Computed values

At the GGA-PBEsol level, a neutral C interstitial in Ta2VMoC2 (P3m1) (24-atom cell, from the pure elements) shows a ΔEf of -0.4 eV.
According to PET-OMat-S (machine-learned potential), a neutral Ga antisite on the Bi site in BiGaSr (Pnma, no. 62) (24-atom cell, chemical potentials of the pure elements) has a ΔEf of 1.1 eV.
According to GGA-PBEsol, a neutral Sc antisite on the Zr site (next to 5 Mg, 1 Sc and 6 Zr) in Zr2ScMg3 (C2/m, no. 12) (36-atom cell, chemical potentials of the pure elements) has a ΔEf of 0.0 eV.
According to HSE06 hybrid DFT, the neutral O self-interstitial in AgMgSe2O6 (C2/m, no. 12) (30-atom cell, chemical potentials of the pure elements) (remark: doubtful: it includes the strain energy of another functional's geometry) has a ΔEf of -0.5 eV.
According to DFT-LDA, a neutral Sr vacancy in SrCa2WN4 (Pmn21) (32-atom cell, from the pure elements) (remark: doubtful: it includes the strain energy of another functional's geometry) has a ΔEf of 6.7 eV.
According to r2SCAN meta-GGA, a neutral Sr vacancy in SrY3In4 (P4/mmm) (32-atom cell, from the pure elements) has a ΔEf of 1.4 eV.
According to r2SCAN meta-GGA, a neutral Au-on-Cd antisite in Cs2AuCdO (P-1) (30-atom cell, from the pure elements) has a ΔEf of 0.6 eV.
According to HSE06 hybrid DFT, a neutral vacant Cd site (site 1 of 6) in ordered Cd0.75Zn0.25S (P3m1, no. 156) (48-atom cell, chemical potentials of the pure elements) (remark: doubtful: it includes the strain energy of another functional's geometry) has a ΔEf of 5.1 eV.
At the r²SCAN+SOC level, a neutral vacant In site in B2 InY (Pm-3m, no. 221) (32-site supercell, μ_Y at the Y-rich limit) shows a ΔEf of 0.1 eV.
At the PET-MAD-S 1.6 (machine-learned potential) level, a neutral P antisite on the Hg site in HgP2 (P-3m1, no. 164) (27-site supercell, μ_P at the P-rich limit) (remark: doubtful: it includes the strain energy of another functional's geometry) shows a ΔEf of 1.3 eV.
According to r2SCAN meta-GGA, a neutral Pt antisite on the Co site (next to 8 Co and 4 Pt) in Pt2Co5Rh (I4/mmm, no. 139) (32-atom cell, chemical potentials of the pure elements) (remark: doubtful: it includes the strain energy of another functional's geometry) has a ΔEf of 0.1 eV.
According to GGA-PBEsol, a neutral vacant Mn site in Ni5Fe3Mn2 (P2/m, no. 10) (30-atom cell, chemical potentials of the pure elements) (remark: doubtful) has a ΔEf of 1.1 eV.
At the r2SCAN meta-GGA level, a neutral Si vacancy (site 5 of 15) in SnSi15 (P3m1) (64-atom cell, Si-rich) (remark: doubtful: the cell, or its vacuum, may be too small for this result) shows a ΔEf of 2.9 eV.
According to MACE-MPA-0 (machine-learned potential), a neutral Cd vacancy (site 3 of 3) in Cd3ZnSe4 (Pm) (32-atom cell, from the pure elements) has a ΔEf of 2.0 eV.
At the r²SCAN+SOC level, a neutral Zr antisite on the Pd site (site 1 of 5) in ordered Zr0.25Ti0.75Pd3 (P4/mmm, no. 123) (32-atom cell, chemical potentials of the pure elements) (remark: doubtful: it includes the strain energy of another functional's geometry) shows a ΔEf of 2.1 eV.
According to r2SCAN meta-GGA, a neutral vacant Ba site (site 2 of 2) in Fe2ScBa3O9 (P-3m1, no. 164) (30-atom cell, chemical potentials of the pure elements) (remark: doubtful) has a ΔEf of 9.1 eV.
According to GGA-PBEsol, a neutral Ni antisite on the Pt site in Al3NiPtRu (P4mm, no. 99) (24-atom cell, chemical potentials of the pure elements) has a ΔEf of 0.7 eV.
At the r²SCAN+rVV10 level, a neutral vacant Pd site (site 1 of 5) in AgPd12Y3 (P4/mmm, no. 123) (32-atom cell, chemical potentials of the pure elements) (remark: doubtful: it includes the strain energy of another functional's geometry) shows a ΔEf of 1.8 eV.
According to GGA-PBEsol, a neutral vacant In site (next to 2 In and 10 Ti) in In3Ti5 (Cmmm, no. 65) (32-site supercell, μ_In at the In-rich limit) has a ΔEf of 2.8 eV.
At the DFT-LDA level, a neutral vacant Ag site (site 1 of 5) in Cu4Ag5 (I4mm, no. 107) (36-site supercell, μ_Ag at the Ag-rich limit) (remark: doubtful: it includes the strain energy of another functional's geometry) shows a ΔEf of 1.4 eV.
At the PET-OMat-S (machine-learned potential) level, a neutral vacant Ni site (site 1 of 2) in Al3CuNi2 (P21/m, no. 11) (24-atom cell, chemical potentials of the pure elements) shows a ΔEf of 1.2 eV.
At the DFT-LDA level, the neutral C self-interstitial in Si4CGe3 (C2, no. 5) (64-atom cell, chemical potentials of the pure elements) (remark: doubtful: it includes the strain energy of another functional's geometry) shows a ΔEf of 2.6 eV.
According to r2SCAN meta-GGA, a neutral vacant Lu site in AlLuO3 (Imma, no. 74) (40-atom cell, chemical potentials of the pure elements) has a ΔEf of 13.3 eV.
At the HSE06 hybrid DFT level, a neutral vacant Mn site (9-fold site) in Mn2Ca2O2SSe (P1, no. 1) (32-atom cell, chemical potentials of the pure elements) shows a ΔEf of 4.3 eV.